{"compound": "excess oxygen atom in a-W2N", "system": "single cell, lowest-energy site, W neighbors at 2.09, 2.16, 2.22 and 2.25 Å, no ZPE", "method": "RPBE on rescaled r²SCAN geometries", "remark": "not checked against measurements; a site's energy may be too low, if the glass itself settled; a cell of the glass isn't fully settled; a most stable site has a host atom moved to another place, and a lower one may have been missed; a learned potential made the glass", "solution energy per atom at the most stable site relative to triplet O2 gas [eV]": -3.11}
{"compound": "excess chlorine atom in a-Ta50C25N25", "system": "averaged over supercells, no ZPE correction", "method": "PBEsol on rescaled r²SCAN geometries", "remark": "not checked against measurements; a site's energy may be too low, if the glass itself settled; a most stable site has a host atom moved to another place, and a lower one may have been missed; the glass itself settled at a site, which makes this unsure; a learned potential made the glass", "solution energy per atom at the energetically most favourable site, relative to Cl2(g) [eV]": -0.92}
{"compound": "excess bromine atom in a-WN", "system": "in one cell, at the most stable site, with nearby atoms W 2.55, W 2.58, W 2.58, N 2.63, N 2.71, N 2.81, N 2.81, W 3.02, W 3.21, W 3.22 Å away, without zero-point energy", "method": "RPBE on rescaled r²SCAN geometries", "remark": "not checked against measurements; a site's energy may be too low, if the glass itself settled; a most stable site has a host atom moved to another place, and a lower one may have been missed; a learned potential made the glass", "solution energy per atom at the energetically most favourable site, relative to Br2(g) [eV]": 1.93}
{"compound": "an extra S atom in amorphous Ta36Si14N50", "system": "in one cell, at the most stable site, with nearby atoms Ta 2.42, Ta 2.44, Ta 2.47, Ta 2.51, N 2.72, N 2.75, Si 2.76 Å away, without zero-point energy", "method": "PBEsol on rescaled r²SCAN geometries", "remark": "not checked against measurements; a cell of the glass isn't fully settled; a most stable site has a host atom moved to another place, and a lower one may have been missed; a learned potential made the glass", "solution energy per atom at the most stable site relative to triplet S2 gas [eV]": -1.56}
{"compound": "excess carbon atom in a-Ta4N", "system": "averaged over supercells, no ZPE correction", "method": "r2SCAN", "remark": "not checked against measurements; a cell of the glass isn't fully settled; a most stable site has a host atom moved to another place, and a lower one may have been missed; the glass itself settled at a site, which makes this unsure; a learned potential made the glass", "heat of solution per atom at the most favorable site, relative to diamond [eV]": -1.69}
{"compound": "excess oxygen atom in a-Ni50Ta50", "system": "single cell, lowest-energy site, Ta neighbors at 2.05, 2.06, 2.06 and 2.07 Å, no ZPE", "method": "PBEsol on rescaled r²SCAN geometries", "remark": "not checked against measurements; a learned potential made the glass", "solution energy per atom at the most stable site relative to triplet O2 gas [eV]": -3.76}
{"compound": "an extra He atom in amorphous WSi2", "system": "in one cell, at the most stable site, with nearby atoms Si 2.55, Si 2.64, Si 2.68, Si 2.69, Si 2.71, Si 2.73, Si 2.75, W 2.96, W 3.39, W 3.41, W 3.44, W 3.45, W 3.55, W 3.61, W 3.76 Å away, without zero-point energy", "method": "PBEsol on rescaled r²SCAN geometries", "remark": "not checked against measurements; a most stable site has a host atom moved to another place, and a lower one may have been missed; a learned potential made the glass", "minimum solution energy per He atom, referenced to gaseous He [eV]": 1.08}
{"compound": "an extra F atom in amorphous Ta36Si14N50", "system": "in one cell, at the most stable site, with nearby atoms Ta 2.22, Ta 2.35, Ta 2.40, Ta 2.56 Å away, without zero-point energy", "method": "r2SCAN", "remark": "not checked against measurements; a cell of the glass isn't fully settled; a most stable site has a host atom moved to another place, and a lower one may have been missed; a learned potential made the glass", "solution energy per atom at the energetically most favourable site, relative to F2(g) [eV]": -3.87}
{"compound": "an extra C atom in amorphous Ta50Si20N30", "system": "in one cell, at the most stable site, with nearby atoms Ta 2.06, Ta 2.09, Ta 2.23, Ta 2.31, Ta 2.36, Ta 2.44 Å away, without zero-point energy", "method": "RPBE on rescaled r²SCAN geometries", "remark": "not checked against measurements; a most stable site has a host atom moved to another place, and a lower one may have been missed; a learned potential made the glass", "heat of solution per atom at the most favorable site, relative to diamond [eV]": -0.27}
{"compound": "excess helium atom in a-Ti35Al15N50", "system": "in one cell, at the most stable site, with nearby atoms Al 2.43, Al 2.53, N 2.63, Ti 2.70, N 2.72, Al 2.73, N 2.75, Ti 3.40 Å away, without zero-point energy", "method": "r2SCAN", "remark": "not checked against measurements; the glass itself settled at a site, which makes this unsure; a most stable site has a host atom moved to another place, and a lower one may have been missed; a learned potential made the glass", "minimum solution energy per He atom, referenced to gaseous He [eV]": 0.42}
{"compound": "excess oxygen atom in a-Ni50Zr50", "system": "single cell, lowest-energy site, Zr neighbors at 2.09, 2.13, 2.13 and 2.14 Å, no ZPE", "method": "PBEsol on rescaled r²SCAN geometries", "remark": "not checked against measurements; a learned potential made the glass", "solution energy per atom at the most stable site relative to triplet O2 gas [eV]": -4.98}
{"compound": "excess boron atom in a-Ti35Al15N50", "system": "averaged over supercells, no ZPE correction", "method": "r2SCAN", "remark": "not checked against measurements; the glass itself settled at a site, which makes this unsure; a most stable site has a host atom moved to another place, and a lower one may have been missed; a site's energy may be too low, if the glass itself settled; a cell of the glass isn't fully settled; a learned potential made the glass", "heat of solution per atom at the most favorable site, relative to α-rhombohedral B [eV]": -0.51}
{"compound": "excess fluorine atom in a-W2C", "system": "single periodic cell, energetically preferred site, surrounded by W at 2.01 Å, W at 2.16 Å, C at 2.45 Å, static energies without ZPE", "method": "PBEsol on rescaled r²SCAN geometries", "remark": "not checked against measurements; a most stable site has a host atom moved to another place, and a lower one may have been missed; a learned potential made the glass", "solution energy per atom at the energetically most favourable site, relative to F2(g) [eV]": -1.79}
{"compound": "excess chlorine atom in a-Ru72B28", "system": "single cell, most stable site, Ru neighbors at 2.30, 2.30, 2.32, 2.33, 2.49, 2.85 Å, ZPE not included", "method": "PBEsol on rescaled r²SCAN geometries", "remark": "not checked against measurements; a most stable site has a host atom moved to another place, and a lower one may have been missed; a learned potential made the glass", "solution energy per atom at the energetically most favourable site, relative to Cl2(g) [eV]": 1.89}
{"compound": "excess hydrogen atom in a-Ta50Si20N30", "system": "single periodic cell, energetically preferred site, surrounded by Ta at 1.85 Å, Ta at 1.85 Å, N at 2.41 Å, static energies without ZPE", "method": "PBEsol on rescaled r²SCAN geometries", "remark": "not checked against measurements; a learned potential made the glass", "solution energy per atom at the energetically most favourable site, relative to H2(g) [eV]": -0.27}
{"compound": "excess oxygen atom in a-Ti38B25N37", "system": "one cell, deepest site, neighbors: Ti (1.93 Å), Ti (2.04 Å), Ti (2.08 Å), ZPE excluded", "method": "RPBE on rescaled r²SCAN geometries", "remark": "not checked against measurements; a most stable site has a host atom moved to another place, and a lower one may have been missed; a learned potential made the glass", "solution energy per atom at the most stable site relative to triplet O2 gas [eV]": -4.17}
{"compound": "excess carbon atom in a-Ta50N32O18", "system": "single cell, most stable site, Ta neighbors at 2.18, 2.19, 2.21, 2.27, 2.27, 2.35 Å, ZPE not included", "method": "RPBE on rescaled r²SCAN geometries", "remark": "not checked against measurements; a cell of the glass isn't fully settled; a most stable site has a host atom moved to another place, and a lower one may have been missed; a learned potential made the glass", "heat of solution per atom at the most favorable site, relative to diamond [eV]": -1.12}
{"compound": "excess hydrogen atom in a-Ta4N", "system": "averaged over supercells, no ZPE correction", "method": "r2SCAN", "remark": "not checked against measurements; a learned potential made the glass", "solution energy per atom at the energetically most favourable site, relative to H2(g) [eV]": -0.56}
{"compound": "excess carbon atom in a-W64B20N16", "system": "one model cell, minimum-energy site, neighbouring W atoms at 2.06, 2.08, 2.12, 2.25 and 2.26 Å, no ZPE", "method": "RPBE on rescaled r²SCAN geometries", "remark": "not checked against measurements; a site's energy may be too low, if the glass itself settled; a most stable site has a host atom moved to another place, and a lower one may have been missed; a learned potential made the glass", "heat of solution per atom at the most favorable site, relative to diamond [eV]": -0.50}